DFT results

formula & symmetry & functional & result \\
\hline
Sr2Pd4Sb3 & Cmce & DFT (r2SCAN) & principal component of the electric field gradient at the strontium site 2.61 ×10²¹ V/m²; strontium electric field gradient (EFG) asymmetry parameter 0.20; magnitude of e²qQ/h at the Sr site 19.2 MHz; Sr NQR frequency ν$_{NQR}$ (highest line) 3.20 MHz \\
Ca2PdZn & P21/m & DFT (r2SCAN) & shear elastic modulus 18.6 GPa; Young modulus 48.7 GPa; Poisson ratio (ν) 0.31; mass density 4.20 g cm⁻³; inverse volume compressibility 41.5 GPa; universal anisotropy 0.30 \\